[DFT (r2SCAN)] Ta3Cd on amorphous HfO2 (remark: a learned potential made the glass): workfunction of the detached gate metal = 3.890 eV, work of adhesion W_ad for rigid separation = 1.557 J/m^2
[r2SCAN+rVV10] Cmc21 Rb2Se3(010) on top of I-42d MgGeP2(001): ideal work of separation = 0.79 J/m^2, minimum atom–atom distance between film and substrate = 2.29 Å, potential step due to the interface dipole = -2.25 eV
[r2SCAN+rVV10] P63/mmc Ti(0001) on top of R3m Sb2TeSe2(0001): minimum atom–atom distance between film and substrate = 2.60 Å
[r2SCAN+rVV10 with HSE06 band edges] Pm-3m LiTl(110) on a P212121 Ag2GeO3(001) substrate (remark: this method failed a lab check: a barrier's change between two metals on one substrate): n-type Schottky barrier = -0.02 eV, p-type Schottky barrier = 1.26 eV